Calculated properties

polar Pca2_1 Hf0.5Zr0.5O2(001) slab between the (110) faces of two molybdenum electrodes shorted together, 8 cation planes thick, ordered alloy, bcc Mo strained to fit the film, abrupt single-domain model, polarization counted from cubic fluorite, polarized from bottom to top, with one O vacancy between cation planes 7 and 8 from the bottom, on a site that is fourfold in the bulk, one per 79 Å², neutral cell
functional: r²SCAN+rVV10
remark: not checked against measurements
relaxed vacancy–Zr nearest-neighbor distance: 2.15 angstrom
relaxed vacancy–O nearest-neighbor distance: 2.28 angstrom
relaxed vacancy–Hf nearest-neighbor distance: 2.07 angstrom